Simulation summary

At the HSE06 hybrid DFT level, substitutional O on the N site (O_{N}) (site 5 of 8) in YSc4In3N8 (Pm, no. 6) (1 out of 16) (remark: doubtful: it includes the strain energy of another functional's geometry) shows a substitution energy of -2.14 eV.

According to r2SCAN+D3(BJ), neutral Sn on the Cd site (Sn_{Cd}) in Cd2SnBr6 (C2/m, no. 12) (36-site supercell, all Δμ = 0 relative to the elemental phases) has a defect formation energy of 0.80 eV.